Calculated properties

Task: estimate the RPBE//r²SCAN+rVV10 result for the reaction Zn(SCH3)2* + 2 H* (on O) → Zn vacancy holding 2 H + Zn(SCH3)2(g) at a top Zn atom (originally bonded to 3 O) on bare (10-10) face of hexagonal wurtzite ZnO (1.34 nm² cell) (remark: not checked against measurements; a state may be metastable).
Answer: E_des of the etch product 1.80 eV

Q: What does transition-state theory on optB88-vdW//r²SCAN+rVV10 give for MoO2Br2 adsorbed on AlN(0001) with three NH2 and one NH3 per four surface Al atoms (1.00 nm² cell, gas at 10 Pa) (remark: not checked against measurements; includes a surface proton's move; the polar slab has an unscreened field)?
A: The log10(θ) at adsorption-desorption equilibrium for the intact molecule, 250 °C, reactions ignored is -9.3.

Q: What does r²SCAN+rVV10//rev-vdW-DF2 give for HCl adsorbed on Cl-precovered Ru(0001) with 6.9 Cl atoms per nm² (1.02 nm² cell) (remark: the same calculation in rev-vdW-DF2 missed its lab check on clean surfaces; an adsorbed state may be short-lived)?
A: The E_ad (negative = bound) is -0.20 eV.

Q: What does binary-encounter-Bethe (BEB) theory on Hartree-Fock orbitals with an ωB97M-V threshold give for gaseous PdI (name: palladium monoiodide) (remark: not checked against measurements; its ionization threshold is unsure; Hartree-Fock's electronic state may differ from DFT's)?
A: The peak electron-impact total ionization cross section (TICS) is 11.4 Å² and the electron impact energy at maximum σ_ion is 58 eV.

Q: What does ωB97M-V//ωB97X-D3(BJ) give for the gas-phase ion-pair dissociation e⁻ + InH3 → InH2⁺ + H⁻ + e⁻ (remark: not checked against measurements)?
A: The reaction threshold energy from thermochemistry at 0 K is 8.96 eV.

Q: What does ωB97X-D3(BJ) give for gaseous GeCl2(OH)⁺ (singlet, cation of: dichloro(hydroxo)germanium)?
A: The distance from central Ge to ligand Cl is 2.041 Å, the d(Ge–O) is 1.696 Å, the Cl–Ge–Cl interatomic angle is 122 degrees, the narrowest Cl–Ge–O angle is 116 degrees and the widest angle at germanium between Ge–Cl and Ge–O bonds is 122 degrees.

Task: estimate the DD-r²SCAN result for an As dopant on an O site in β-Ga2O3 (C2/m, No. 12) (on the O site with 3 Ga neighbours at a mean 1.87 Å, net spin 0 μB at charge +1 and 1 μB at charge 0, in a metastable form at charge 0) (remark: one charge is never the lowest (negative U); such values missed their lab check).
Answer: optical ionization energy (vertical) for electron detrapping from charge 0 3.13 eV

Q: What does ωB97M-V//ωB97X-D3(BJ) give for the unimolecular gas-phase decomposition of HfF(OH)3 to HfF(OH)2 + OH (remark: not checked against measurements)?
A: The bond dissociation energy D_0 is 5.72 eV.

Task: estimate the DD-RSH-CAM result for Mo on Ga's site in wurtzite GaN (P63mc) (remark: less sure for a partly filled d or f shell).
Answer: (3+/2+) defect level above the top of the valence band 1.15 eV, (3+/2+) defect level below the bottom of the conduction band 2.48 eV, (2+/+) defect level above the top of the valence band 1.51 eV and (2+/+) defect level below the bottom of the conduction band 2.12 eV

Task: estimate the r²SCAN+rVV10 result for an unsupported (100) nanosheet comprising 6 cationic layers of orthorhombic Pbcn-ZrO2 (indexed on a 5.0 × 5.6 × 5.2 Å cell, bare) (remark: not checked against measurements; the Pbcn crystal isn't quite a minimum; it may have no barrier to the lower form; only metastable).
Answer: cation sublattice layer spacing L1–L2 (L1 at the face with the higher vacuum level E_vac) 2.688 Å, cation sublattice layer spacing L2–L3 (L1 at the face with the higher vacuum level E_vac) 2.593 Å, cation sublattice layer spacing L3–L4 (L1 at the face with the higher vacuum level E_vac) 2.343 Å, cation sublattice layer spacing L4–L5 (L1 at the face with the higher vacuum level E_vac) 2.621 Å and cation sublattice layer spacing L5–L6 (L1 at the face with the higher vacuum level E_vac) 2.206 Å

Task: estimate the PBEsol result for the band of the bend of OH bonded to three In (the higher in wavenumber of 2 such; 3 modes per cell) at the reacting site before the step O-H* + HfCl4 → O-HfCl3* + HCl on hydroxylated bixbyite-type In2O3(111) (3.4 bridging OH nm⁻²) (1.8 nm² cell) (remark: such values missed their lab check in r2SCAN+rVV10).
Answer: harmonic freq. (intensity-weighted avg.) 636 cm^-1

Task: estimate the RPBE on r²SCAN+rVV10 geometries result for a shorted capacitor of wurtzite AlN (0001) between O-ended IrO2(101) electrodes (8 cation planes thick, rutile IrO2 strained to fit the film, single domain, polarized from bottom to top, with one N moved from the film's outermost layer into the electrode at the top interface, one per 50 Å², neutral cell) (remark: not checked against measurements; an electrode reconstructed; the vacancy moved or changed its form; the defect is spread over several sites).
Answer: energy cost of moving the N atom from the film into the electrode -0.79 eV

Q: What does optB88-vdW//rev-vdW-DF2 give for EtCpH adsorbed on Ni/Si-terminated NiSi(010) (axes b < a < c) (EtCpH: 1-ethylcyclopentadiene) (remark: the same calculation in rev-vdW-DF2 missed its lab check on binding energies)?
A: The harmonic-oscillator adsorption free energy at 10 Pa, 200 °C is -0.88 eV, the harmonic-oscillator adsorption free energy at 10 Pa, 300 °C is -0.57 eV and the harmonic-oscillator adsorption free energy at 10 Pa, 400 °C is -0.27 eV.

Task: estimate the PBEsol ΔSCF on r²SCAN+rVV10 geometries result for a Mo atom (in F5Mo; bonded to 5 F, and to Ru of the surface) of reacted MoF6 (split into F5Mo (on Al and Ru) and F (on Al and Ru)) on bare RuAl(110) surface (coverage 1.00 per nm²) (remark: not checked against measurements; other products may be lower; less sure for a transition metal in a compound).
Answer: Mo 3d5/2 chemical shift from molybdenum bonded to 6 F in the free MoF6 molecule, vacuum-referenced by adding the adsorbate-free surface's work function -8.20 eV

Task: estimate the r²SCAN + transition-state theory with r²SCAN vibrations result for Al3Y (P6_3/mmc, No. 194) (0.2 at.% excess Al) (remark: this method missed its lab check on diffusion in compounds; a lower path may exist).
Answer: local Arrhenius slope −k_B ∂ln D/∂(1/T) at 300 °C for net-transport, non-tracer D of whole formula units along c 3.56 eV, log10[D_f.u. (cm² s⁻¹)] for net mass transport, not tracer diffusion, at 100 °C, ∥ c -49.5, log10[D_f.u. (cm² s⁻¹)] for net mass transport, not tracer diffusion, at 300 °C, ∥ c -32.8, log10[D_f.u. (cm² s⁻¹)] for net mass transport, not tracer diffusion, at 400 °C, ∥ c -28.1, pre-exponential factor of the net-transport (non-tracer) diffusion coefficient of whole formula units along the c axis 0.04 cm²/s and activation volume of the effective mass-transport diffusion coefficient of complete formula units, non-tracer, ∥ c 1.18 atomic volumes

Q: What does PBE0-D3(BJ) give for gaseous Se(NHtBu)2?
A: The total dipole moment is 2.33 D, the E_HOMO is -6.13 eV, the calculated HOMO–LUMO gap is 5.82 eV, the zero-point energy (ZPE) is 727.6 kJ mol⁻¹, the standard absolute molar entropy, 298 K is 495 J/(mol K) and the harmonic wavenumber of the strongest infrared band is 1250 cm^-1.

Q: What does r²SCAN+rVV10 give for SiH(NMe2)3 adsorbed on Ge(100)-(2×1), with one Cl on each dimer atom (coverage 0.78 per nm², intact) (remark: the gap nearly closes, so it's sensitive to the cell and method)?
A: The surface preparation energy (distortion to the adsorption geometry) is 0.01 eV, the distortion energy of the adsorbate, E_dist,ads is 0.03 eV, the interaction energy of the deformed adsorbate and surface is -0.54 eV and the nonlocal dispersion contribution to the adsorption energy is -0.37 eV.

Task: estimate the RPBE//rev-vdW-DF2 result for Ni(cyclo[CCHCHCHCH])(CH2CHCH2)* → Ni(CH2CHCH2)* + cyclo[CCHCHCHCH]* on Si-terminated NiSi2(111) (remark: the barrier may be far too high, as the path may not begin at the reactant's lowest pose).
Answer: activation energy from the adsorbed reactant 0.33 eV

Q: What does r²SCAN ΔSCF on r²SCAN+rVV10 geometries give for a surface Al atom (bonded to 5 O, and to I of the adsorbate; 2.0 Å below the adsorbate-free surface's top heavy atom) beside intact adsorbed HfI4 on non-crystalline Al2O3 carrying 7.2 OH per nm² of surface (coverage 0.90 per nm²) (remark: its lab check passed, but had no case like this; one small patch, and a learned potential made the glass; the surface is metastable, as it has a lower form; a bond of the surface opens)?
A: The Al 2p3/2 CLS relative to the substrate component is 0.39 eV, the Al 2p3/2 initial-state shift vs. the substrate line is 0.67 eV and the final-state (screening) contribution to the Al 2p3/2 binding energy shift from the substrate line is -0.28 eV.

Q: What does rev-vdW-DF2 give for Ti in place of one Si atom in the top plane of the Co/Si-terminated CoSi(100) surface?
A: The Ti height above the topmost atoms of the clean surface is 0.20 Å, the deviation of the titanium atom from the regular lattice position is 0.23 Å, the Ti–Co nearest-neighbour distance is 2.42 Å, the Ti–Si nearest-neighbour distance is 2.68 Å, the QTAIM charge of Ti is 1.15 e and the maximum displacement of the host atoms is 0.07 Å.

Q: What does TASK on r²SCAN geometries give for bulk GaN (P63mc) in which oxygen occupies 6.25% of the nitrogen positions (impurity density 2.7×10²¹ cm⁻³) (periodic array of neutral dopants, at the undoped r2SCAN lattice, no spin-orbit coupling) (remark: the same calculation in HSE06 missed its lab check; the Fermi level is uncertain)?
A: The Fermi level relative to the valence band maximum is 4.459 eV and the shift of the absorption edge to higher energy is 1.803 eV.

Q: What does HSE06 (relaxed in HSE06) give for chlorine substituting for oxygen in amorphous indium gallium oxide with In:Ga = 3:1 (at an O site originally bonded to Ga at 1.97 Å, In at 2.12 Å, In at 2.19 Å, In at 2.32 Å, Fermi level at the conduction band minimum, against ½Cl2 and ½O2) (remark: a learned potential made the glass; not checked against measurements; one site in one model)?
A: The formation energy in charge state +1 is 1.84 eV.

Q: What does scalar-relativistic MP2 give for a neutral Zn atom interacting with a neutral Mo atom in vacuum (lowest electronic state found, relative to the separate atoms) (remark: not checked against measurements)?
A: The interaction energy at a separation of 0.7 Å is 581.3 eV, the interaction energy at a separation of 0.8 Å is 340.0 eV, the interaction energy at a separation of 0.9 Å is 209.3 eV, the interaction energy at a separation of 1 Å is 133.0 eV, the interaction energy at a separation of 1.1 Å is 85.73 eV and the interaction energy at a separation of 1.2 Å is 55.89 eV.

Task: estimate the r²SCAN+rVV10+SOC result for Al substitutional at the Mo site of freestanding single-layer 2H-MoSe2 (remark: such values missed their lab check).
Answer: (+/0) defect level above the top of the valence band -0.22 eV, (+/0) defect level below the bottom of the conduction band 1.69 eV, (+1/0) transition level referenced to vacuum -5.70 eV, (0/-) defect level above the top of the valence band 0.84 eV, (0/-) defect level below the bottom of the conduction band 0.62 eV and (0/-1) transition level referenced to vacuum -4.64 eV